compound, symmetry, system, functional, remark, surface energy [J/m²]
Sc3Ga4Ge2, P-62m, "(10-10) surface, 11.9 Å film", DFT-LDA, doubtful: it includes the strain energy of another functional's geometry, 1.2
PdAuIn₄, No. 123, "(101) surface, d_slab = 11.1 Å", HISS, doubtful: it includes the strain energy of another functional's geometry, 0.8
VNiGe, No. 11, "(010) surface, d_slab = 6.1 Å", MACE-MPA-0 (machine-learned potential), -, 2.0
Fe₂CoB₂, No. 127, "(101) surface, d_slab = 5.0 Å", DFT (PBEsol), -, 3.2
Cs₃K₂AgSb₂, No. 166, "(112̄0) surface, d_slab = 9.3 Å", r2SCAN meta-GGA, -, 0.3
Ta2RuNiSi2, R3m, "(11-20) surface, 10.2 Å film", SCAN+rVV10, doubtful: it includes the strain energy of another functional's geometry, 2.8
Mg₂Zn₃Al₂, No. 12, "(100) surface, d_slab = 9.1 Å", PBEsol+D3(BJ), doubtful: it includes the strain energy of another functional's geometry, 1.2
Ru₂CuAl₃, No. 129, "(100) surface, d_slab = 6.3 Å", DFT (PBEsol), -, 2.0
SrZnSn₂, No. 11, "(010) surface, d_slab = 13.5 Å", HSE06 hybrid DFT, doubtful: it includes the strain energy of another functional's geometry, 0.6
Zn₄STe₃, No. 121, "(100) surface, d_slab = 14.7 Å", PBEsol+D3, doubtful: it includes the strain energy of another functional's geometry, 0.9
Ta2VO6, P-31m, "(11-20) surface, 7.7 Å film", LDA+U, doubtful: it includes the strain energy of another functional's geometry, 1.9
Ni₂Zr₃Ge₄, No. 12, "(010) surface, d_slab = 8.0 Å", DFT (PBEsol), -, 1.7
Zr2PdGe2, P4/mbm, "(100) surface, 6.6 Å film", r2SCAN+D3(BJ)-ATM, -, 2.0
CaAgGe₂, No. 62, "(010) surface, d_slab = 10.8 Å", MACE-MPA-0 (machine-learned potential), -, 0.8
CaZnPH, No. 186, "(112̄0) surface, d_slab = 6.0 Å", PET-OMAD-S (machine-learned potential), -, 0.8
Ba₂ScO₄, No. 139, "(001) surface, d_slab = 6.6 Å", MACE-MPA-0 (machine-learned potential), -, 0.4